[r²SCAN] Hf3S2Se2Te2 (P3m1), -0.75% equibiaxial strain in (0001): density of states within about 0.2 eV of the Fermi energy = 0.177 states/eV per atom
[optB88-vdW] Cs2H2FCl3 (Fmm2) (remark: without LO-TO splitting): top zone-centre optical mode = 2282 1/cm